DFT results

compound & case & method & remark & result \\
\hline
pristine α-Al₂O₃(0001) & ordered monolayer of the thiol C8H18S (R-SH → RS* + H*, R = octyl, H* on a surface anion), grafting density 5.11 molecules/nm², 1 per simulation cell & optB88-vdW on rev-vdW-DF2 geometries & not checked against measurements & grafting energy per molecule from the vapour onto the ungrafted surface (favourable when negative) -2.36 eV \\
clean copper (111) surface & ordered monolayer of the phosphonic acid C11H26NO3P (R-PO(OH)2 → RPO3H* + ½ H2, R = 11-aminoundecyl), grafting density 4.55 molecules/nm², 1 per simulation cell & r2SCAN+rVV10 on rev-vdW-DF2 geometries & not checked against measurements & grafting energy per molecule from the vapour onto the ungrafted surface (favourable when negative) -2.56 eV; φ (uncoated substrate) 4.94 eV \\